* gaseous V(NEtMe)3, name: tris(ethylmethylamido)vanadium: ωB97X-D3(BJ) smallest vanadium–nitrogen internuclear separation (central atom to ligand) 1.874 angstrom, longest centre–ligand distance r_max(V–N) 1.882 angstrom, N-V-N bond angle (min.) 114 degrees, max. bond angle N-V-N 119 degrees
* gaseous V(NH2)3, name: triamidovanadium: ωB97X-D3(BJ) smallest vanadium–nitrogen internuclear separation (central atom to ligand) 1.865 angstrom, longest centre–ligand distance r_max(V–N) 1.876 angstrom, N-V-N bond angle (min.) 116 degrees, max. bond angle N-V-N 123 degrees